GGA-PBEsol run on CsKSe (P42/mmc) finished: hole eff. mass (directional harmonic avg.) = 1.754 m_0, Voigt–Reuss–Hill shear modulus = 5.14 GPa, Young's modulus (Voigt–Reuss–Hill average) = 13.85 GPa, elastic stiffness coefficient c11 = 22.98 GPa, elastic stiffness coefficient c12 = 13.13 GPa
HSE run on Mg5Cd3C4 (P-43m) finished: hole eff. mass (directional harmonic avg.) = 0.474 m_0, highest Gamma-point phonon wavenumber of the calculated cell = 490.0 cm^-1
r²SCAN run on In₂GaAlSb₄ (I-42m) finished: hole eff. mass (directional harmonic avg.) = 0.079 m_0
GGA-PBEsol run on MgCd2Zn3S6 (P3m1) finished: hole eff. mass (directional harmonic avg.) = 0.505 m_0, Voigt–Reuss–Hill shear modulus = 23.35 GPa, Young's modulus (Voigt–Reuss–Hill average) = 62.73 GPa, elastic stiffness coefficient c11 = 96.95 GPa, elastic stiffness coefficient c12 = 51.69 GPa
GGA-PBEsol run on ordered Li₃Sb₀.₅As₀.₅ (P4/mmm), superlattice period 1 + 1 finished: hole eff. mass (directional harmonic avg.) = 0.301 m_0, Voigt–Reuss–Hill shear modulus = 31.16 GPa, Young's modulus (Voigt–Reuss–Hill average) = 73.05 GPa, Poisson's ratio (Hill) = 0.172, longitudinal sound velocity v_l (polycrystalline) = 4.978 km/s, aggregate shear-wave velocity V_S = 3.132 km/s
LDA run on SnGe3SeS2Te (Pm) finished: hole eff. mass (directional harmonic avg.) = 0.623 m_0
r2SCAN+D3(BJ) run on Cs₃YNb₂O₈ (P-3m1) (remark: doubtful) finished: hole eff. mass (directional harmonic avg.) = 3.331 m_0
r²SCAN run on BaO₄I₂ (Ccce) finished: hole eff. mass (directional harmonic avg.) = 1.248 m_0, highest Gamma-point phonon wavenumber of the calculated cell = 732.9 cm^-1
rVV10 run on Ca₂GeI₆ (R-3m) (remark: doubtful) finished: hole eff. mass (directional harmonic avg.) = 2.246 m_0
r²SCAN run on MnZnS₂ (P-4m2) finished: hole eff. mass (directional harmonic avg.) = 1.687 m_0, highest spin magnetic moment among all atomic sites = 4.103 Bohr magnetons
TPSS run on Mg₂AgInS₄ (Cm) (remark: doubtful) finished: hole eff. mass (directional harmonic avg.) = 0.927 m_0
rVV10 run on Ca₂PbI₆ (C2/m) (remark: doubtful) finished: hole eff. mass (directional harmonic avg.) = 0.982 m_0